Formula & Symmetry & Case & Functional & Remark & Result \\
\hline
gaseous W(CO)5(SMe2) & - & name: pentacarbonyl(dimethyl sulfide)tungsten & G0W0@ωB97X-D3(BJ)//ωB97X-D3(BJ) & not checked against measurements & IE of occupied level 25, numbered from the top with degenerate levels merged 33.4 eV; IE of occupied level 26, numbered from the top with degenerate levels merged 34.2 eV \\
aluminium nitride & - & Ga$_\text{Al}$-O$_\text{N}$ pair, charge 0, spin 1/2, about Cs symmetry, nucleus: N with 4 Al at 1.89 to 1.90 Å, 3.6 Å from the atom with the most spin, mean of 2 alike & DFT-HSE06 & this charge is never the stable one & smallest-magnitude principal value of the ¹⁴N hyperfine tensor 6.11 MHz; intermediate-magnitude principal value of the ¹⁴N hyperfine tensor 6.17 MHz; largest-magnitude principal component of the nitrogen-14 hyperfine interaction 7.54 MHz; core spin-polarisation contribution to the ¹⁴N Fermi contact term -0.22 MHz \\
amorphous gallium-zinc oxide (2:1 Ga:Zn) & - & O atom (bonded to 2 Ga and 1 Zn; 3.64 Å from the defect) (the higher in coupling of 2 such) at interstitial H (charge -1; as H on metal; nearest metals Zn at 1.6 Å, Ga at 1.9 Å, Ga at 2.9 Å, Ga at 2.9 Å and Ga at 3.0 Å) & LAK on r2SCAN geometries & such values missed their lab check; a learned potential made the glass; usually not the lowest form at this charge & ¹⁷O quadrupolar coupling constant C_Q 4.49 MHz \\
bare GaAs(110) & - & etch step *Ga + *AsH2 + HBr(g) → *Ga-Br + AsH3(g) (HBr turning AsH2 into AsH3; once the site has reacted with 2 HBr), 1.35 nm² cell & r2SCAN+rVV10 & not checked against measurements; a better way to the gas may need less & energy required to desorb the volatile reaction product 1.03 eV \\
clean GaN(10$\bar{1}$0) surface & - & ordered monolayer of the phosphonic acid C12H24F3O3P (R-PO(OH)2 → RPO3H* + H*, R = 12,12,12-trifluorododecyl, H* on a surface anion), 2.43 molecules per nm², 2 per cell & rev-vdW-DF2 & protons moved, so the layer isn't quite the equation's product & number of gauche dihedrals in the tail chains 0 per cell; number of adsorbate–surface bonds averaged over the molecules 2 per molecule; bond length ⟨r(O_mol–Ga_surf)⟩ 1.85 Å \\
β-Si$_3$N$_4$(0001) functionalized with 6.0 NH$_2$ and 6.0 NH per square nanometer & - & reaction N-Zr(NMe2)3* + N2H4 → N-Zr(NMe2)2(NHNH2)* + HNMe2 (co-reactant's ligand exchange; following N-H* + Zr(NMe2)4 → N-Zr(NMe2)3* + HNMe2; the grafted Zr is bonded to one NH and one NH2 of the surface), 1.50 nm² cell & r2SCAN+rVV10 & this method missed its lab check on barriers & activation energy from the adsorbed state 1.02 eV; relative energy of the TS (separated reactants = 0) 0.10 eV; reverse barrier from the adsorbed products 0.41 eV \\
one sulfur atom introduced into the amorphous W$_2$N structure & - & in one cell, at the most stable site, with nearby atoms W 2.31, W 2.37, W 2.46, W 2.47, W 2.53 Å away, without zero-point energy & RPBE on rescaled r2SCAN geometries & not checked against measurements; the glass itself settled at a site, which makes this unsure; a cell of the glass isn't fully settled; a most stable site has a host atom moved to another place, and a lower one may have been missed; a learned potential made the glass & incorporation energy per atom at the most stable site (triplet S$_2$ gas reference) -1.52 eV \\
amorphous indium-gallium oxide (1:2 In:Ga) & - & O atom (bonded to 2 In and 1 Ga; 3.66 Å from the defect) at an O vacancy with one H 3.6 Å away (charge -1; as H on metal; the missing O was bonded to 1 In and 2 Ga; the metals nearest to the vacant site are In at 1.5 Å, Ga at 1.7 Å, In at 2.5 Å, Ga at 3.0 Å and Ga at 3.3 Å) & DFT-r2SCAN & not checked against measurements; a learned potential made the glass; metals trap two of the electrons, and in HSE06 such forms are almost never as stable as charge +1; without the cell's charged background, about 0.2 eV higher per unit of positive charge; with the core hole its sign may differ & initial-state O 1s binding energy relative to the average for oxygen in the defect-free film -0.03 eV; initial-state chemical shift of the O 1s XPS binding energy from the same atom's defect-free value -0.07 eV \\
titanium(IV) oxide & I4$_1$/amd & anatase structure, in tension along [110], other stresses relaxed & DFT-PBEsol & past the first instability in r2SCAN & σ$_{true}$ (tension, ε = 22.5%) 35.8 GPa; σ$_{true}$ (tension, ε = 25%) 38.4 GPa; σ$_{true}$ (tension, ε = 27.5%) 40.7 GPa; σ$_{true}$ (tension, ε = 30%) 42.6 GPa; σ$_{true}$ (tension, ε = 32.5%) 44.2 GPa; σ$_{true}$ (tension, ε = 35%) 45.3 GPa \\
hydroxylated hexagonal La2O3(0001), with 10.0 OH per nm² & - & surface O atom (bonded to H and 3 La, and to Al of the adsorbate; 0.1 Å above the adsorbate-free surface's top heavy atom) beside the adsorbed product of the step O-H* + O-AlMeCl* → (O)2AlCl* + CH4 (earlier: AlMe2Cl monomer binds at O-H and loses Me as CH4), coverage 0.83 per nm² & PBEsol ΔSCF on r2SCAN+rVV10 geometries & its lab check passed, but had no case like this; one of several forms of this termination; the surface is metastable, as it has a lower form; the substrate's O line converged slowly; the product may have lower forms; a little less sure, as it converged slowly & ΔE$_B$(O 1s) relative to the substrate line 3.11 eV \\
amorphous In-Zn oxide (In:Zn = 1:2) & - & Zn atom (bonded to 5 O; 2.47 Å from the defect) at interstitial H (charge +1; as a hydroxyl; nearest metals Zn at 2.4 Å, Zn at 2.4 Å, Zn at 2.5 Å, Zn at 2.6 Å and In at 2.8 Å) & HSE06 on r2SCAN geometries & such values missed their lab check; a learned potential made the glass & C_Q(⁶⁷Zn) -9.0 MHz \\
CuCl$_2$(001) surface & - & reaction Cu* + 2 Cl* + 2 HNMe2(g) → Cu vacancy + Cu(NMe2)2(g) + 2 HCl(g) at a top Cu atom (originally bonded to 4 Cl), 1.67 nm² cell & HSE06-D3(BJ)//r2SCAN+rVV10 & r2SCAN+rVV10 missed its lab check on which materials etch; a lower magnetic state may exist; its electronic state is in doubt & total reaction energy per atom removed 4.98 eV \\
reaction Co(EtCp)2* → Co(EtCp)* + (EtCp)* on Si-terminated CoSi2(111) precovered with 8.1 H per nm² & - & 1.49 nm² cell & harmonic transition-state theory on RPBE//rev-vdW-DF2 & the layer has a lower arrangement that the search missed; any barrier to entering the layer is left out; the saddle is mainly another motion than the bond's breaking; may be too fast, as any rise to the separated fragments isn't counted & log10 of the reactive sticking coefficient at 300 °C, neglecting site blocking by the layer -20.3 \\
β-gallia & C2/m & Sr$_\text{Ga}$, on the Ga site with 6 O neighbours at a mean 2.00 Å, net spin 1 μB at charge 0 and 0 μB at charge -1 & DFT-r2SCAN & the same atoms are lower as another defect; such energies were too low in their lab check & classical (Franck-Condon) emission energy for radiative electron capture at charge 0 1.72 eV \\
Ge(100)-(2×1) slab with one OH at the same end of every dimer in a row and one H at the opposite end & - & C atom (in C6H18N3Ti; bonded to 3 H and N; one of 6 alike) of the adsorbed product of the step O-H* + Ti(NMe2)4 → O-Ti(NMe2)3* + HNMe2, coverage 0.78 per nm² & HSE06 ΔSCF on r2SCAN+rVV10 geometries & not checked against measurements; the product may have lower forms & carbon 1s core-level binding-energy shift relative to C bonded to 3 H and N in gaseous Ti[N(CH3)2]4, mean of 8 atoms of this kind -0.94 eV \\
aqueous cleavage of the Si-O bond of Si(OH)2F-OH by HO2⁻ (keeping its O-O bond) & - & 3 further explicit waters, etchant at 1 mol/L, associative path & DLPNO-CCSD(T)/CBS//B3LYP-D4 plus ωB97M-V/SMD solvation & this method missed its lab check & Gibbs free energy of activation ΔG‡ at 25 °C for the greatest climb from the reactants or any previously reached minimum 62.3 kJ mol⁻¹; decadic logarithm of the Eyring–Polanyi rate per bond in s⁻¹ at 25 °C with etchant at 1 mol dm⁻³ 1.9 \\
freestanding ZnO thin film with (0001) orientation and 7 cation layers derived from the wurtzite structure (P63mc) & - & 2×2 cell, with 2 × (OH⁻ added on the positive face and H⁺ added on the negative face), doped with 1 Mg for Zn per 36 Å² cell, dopants in the outermost cation layer at the polarization's negative face & one-shot HSE06 on r2SCAN+rVV10 orbitals and geometries & not checked against measurements & solution energy (taking up rock-salt MgO and giving off wurtzite ZnO) 0.191 eV per Mg \\
OH-terminated α-cristobalite SiO$_2$(101) with 4.9 single Si-OH groups per nm² & - & band of the bend of CH bonded to two C and Ru (mixed with the C-C stretch of CH bonded to two C and Ru; the 4th highest in wavenumber of 6 such; 2 modes per cell) at the reacting site before the step O-Ru(C5H5)(CO)2* + H2O → O-Ru(OH)(CO)2* + CpH (earlier: RuCpEt(CO)2 binds at O-H and loses Et as C2H6), 1.6 nm² cell & rev-vdW-DF2 & not checked against measurements & surface-normal component of the infrared intensity per cell 11 km/mol \\
Ag(111) at zero adsorbate coverage & - & etch step CCl4(g) → CCl3 (on 1 Ag) + Cl (on 3 Ag) (CCl4 breaking its C-Cl bond), 1.15 nm² cell & transition-state theory on rev-vdW-DF2//r2SCAN+rVV10 & not checked against measurements & log10 r (r in s⁻¹ per free site) from the gas phase at 1 Torr, 25 °C 4.4; log10 r (r in s⁻¹ per free site) from the gas phase at 1 Torr, 250 °C 3.6; log10 r (r in s⁻¹ per free site) from the gas phase at 1 Torr, 600 °C 3.4; log10 of the surface reaction rate constant in s⁻¹ at 25 °C, from the adsorbed state 9.6; log10 of the surface reaction rate constant in s⁻¹ at 250 °C, from the adsorbed state 11.1; log10 of the surface reaction rate constant in s⁻¹ at 600 °C, from the adsorbed state 11.9 \\
RuSi & Pm-3m & free-standing 0.96 nm diameter [110] nanowire, 24 atoms per repeat, as Ru12Si12, 300 K, current along the wire & RPBE on rescaled r2SCAN geometries & not checked against measurements & ballistic conductance G$_b$ with E$_F$ shifted by -0.2 eV 7.12 G₀; ballistic conductance G$_b$ with E$_F$ shifted by -0.1 eV 7.03 G₀; ballistic conductance G$_b$ with E$_F$ shifted by +0.1 eV 6.45 G₀; ballistic conductance G$_b$ with E$_F$ shifted by +0.2 eV 6.33 G₀ \\
initially unpassivated tungsten (110) surface with nitrogen adsorbed to an areal density of 14.2 atoms/nm² & - & reaction NH3(g) → N(surface) + 3/2 H2(g), 0.85 nm² cell & r2SCAN+rVV10 & this method missed its lab check; a rebuilt layer, which a real surface needn't reach & coverage-averaged reaction energy, 0 → this coverage -0.51 eV \\
a single Co adatom on Cu(111) with Ti in a quarter of its top layer & - & - & r2SCAN+rVV10 & functionals disagree on its spin; the added element's arrangement is assumed & shortest distance to an Ti atom at the transition state of the lowest-barrier hop 2.14 Å; height above the topmost atom of the clean surface at the saddle point of the lowest-barrier hop 1.54 Å; Bader charge at the transition state for the most favourable hop -0.11 e; magnitude of the adatom's Hirshfeld spin moment at the transition state of the lowest-barrier hop 1.68 μ_B \\
Pt(CO) adsorbed on Si-terminated PtSi(011) (axes b < a < c) precovered with 15.8 Si per nm² & - & 1.58 nm² cell & rev-vdW-DF2 & the surface itself rearranges; the search may have missed a lower arrangement of the layer & nearest surface Si distance from adsorbate Pt 2.39 Å; Pt-C bond length of the adsorbed species 1.92 Å; C-O bond length of the adsorbed species 1.15 Å \\
OH on S's site in free-standing monolayer SnS (puckered) & - & - & DFT-HSE06 & such sites, shapes and spins missed their lab check & M$_{tot}$ (spin only, q = +1) 0.0 μ_B; M$_{tot}$ (spin only, q = 0) 1 μ_B; M$_{tot}$ (spin only, q = -1) 0.0 μ_B; M$_{tot}$ (spin only, q = -2) 1 μ_B \\
CuAu-I ordered In$_{0.5}$Ga$_{0.5}$As & P$\bar{4}$m2 & Be$_\text{Ga}$-Te$_\text{As}$ pair, In and Ga in alternate (001) planes (the real alloy is mostly random), charge 0, Cs symmetry, atom: the defect's Be, with 3 As and 1 Te as neighbours & DFT-r2SCAN & - & largest wavenumber from the one-atom partial Hessian (rest of the lattice frozen) 451 1/cm; ν̃_E (intermediate-stiffness axis, all other atoms fixed) 445 1/cm; Einstein wavenumber along the softest principal axis (all other atoms fixed) 349 1/cm \\
reaction SiH2SiH2* → 2 SiH2* on Ni-terminated δ-Ni2Si(100) (axes b < a < c) precovered with 2.9 PF3 per nm² & - & 1.05 nm² cell & optB88-vdW//rev-vdW-DF2 & the same calculation in rev-vdW-DF2 missed its lab check on clean surfaces' barriers; the layer rearranges into a higher form than its reference, and a lower one may exist; an earlier saddle may be higher & transition-state energy relative to the adsorbed reactant 0.96 eV; reverse E$_a$ relative to isolated adsorbed products 0.65 eV; change in transition-state energy from the clean surface, with both energies relative to the gas 0.55 eV \\
a-InGaZnO (In:Ga:Zn = 4:1:1) & - & O atom (neighbours In at 2.11 Å (which has 5 O), In at 2.21 Å (6 O), In at 2.36 Å (6 O), In at 2.45 Å (4 O); 3.62 Å from the defect) at an O vacancy holding one H (charge -1; as H on metal; the missing O was bonded to 1 In and 2 Ga; nearest metals Ga at 1.6 Å, In at 1.7 Å, Ga at 2.1 Å, In at 3.5 Å and In at 3.6 Å) & HSE06 ΔSCF on r2SCAN geometries & not checked against measurements; a learned potential made the glass; it may ionize in a larger cell; metals trap two of the electrons, and in HSE06 such forms are almost never as stable as charge +1; without the cell's charged background, about 0.2 eV higher per unit of positive charge & ΔBE(O 1s) relative to the O mean in the defect-free film -0.46 eV \\
zinc-blende CdTe & F-43m & Hf on Cd's site, charge +2, atom: Te with 1 Hf at 2.75 Å and 3 Cd at 2.98 to 2.99 Å, 2.8 Å from the defect & PBEsol ΔSCF on r2SCAN geometries & such values missed their lab check, which had only other elements & ΔBE(Te 3d) vs. defect-free bulk 0.72 eV \\
sapphire (aluminium oxide) & - & P$_\text{i}$, charge -1, no free-carrier scattering, 1e20 defects/cm³ & HSE06 (partly with r2SCAN force constants) + T-matrix and Boltzmann transport & the same calculation in r2SCAN missed its lab check on dopants that give free carriers; the defect's scattering is probably a little low & mean defect scattering rate of 2 THz phonons 4.8 ns⁻¹; mean defect scattering rate of 3 THz phonons 40 ns⁻¹; mean defect scattering rate of 4 THz phonons 400 ns⁻¹; mean defect scattering rate of 6 THz phonons 290 ns⁻¹; mean defect scattering rate of 8 THz phonons 250 ns⁻¹; mean defect scattering rate of 12 THz phonons 270 ns⁻¹ \\
anatase TiO2 with 3 Sb for Ti and 1 Li for Ti in 16 formula units & - & lowest arrangement found, stress-free, space group C2 & r2SCAN+rVV10 & not checked against measurements & fractional contribution of oxygen to the valence band edge 0.97; Ti character of the CBM 0.91; O character of the CBM 0.08 \\
V_O defect in amorphous Ga-Zn oxide, Ga/Zn = 1/1 & - & 162-atom sample no. 4 & HSE06 (relaxed in HSE06) + transition-state theory with r2SCAN prefactors & a learned potential made the glass; not checked against measurements; corrected for the glass's own relaxation & log10 of the diffusion prefactor in cm²/s (charge +2, 100 to 400 °C) -1.6 \\
amorphous gallium-zinc oxide (1:5 Ga:Zn) & - & O atom (bonded to 1 Ga and 3 Zn; 3.29 Å from the defect) at an O vacancy (charge +2; the missing O was bonded to 1 Ga and 2 Zn; nearest metals Zn at 2.0 Å, Zn at 2.7 Å, Ga at 2.7 Å, Zn at 2.8 Å and Zn at 3.0 Å) & DFT-r2SCAN & such values missed their lab check; a learned potential made the glass; includes a lasting rearrangement of the glass; the sign means little, as η is near 1 & ¹⁷O quadrupolar coupling constant C_Q 2.19 MHz; electric-field-gradient (EFG) asymmetry η 0.99 \\